Calculated properties

DFT (r2SCAN) run on Zr₃PtCu₂Al₃ intermetallic in #189 finished: interband ε2 (3 eV) = 12, interband ε2 (5 eV) = 10
DFT (r2SCAN) run on yttrium scandium gold silicide (YScAu₂Si₂) in #156 finished: interband ε2 (0.5 eV) = 17, interband ε2 (0.75 eV) = 12, interband ε2 (1 eV) = 13, interband ε2 (1.25 eV) = 15, interband ε2 (1.5 eV) = 26, interband ε2 (2 eV) = 28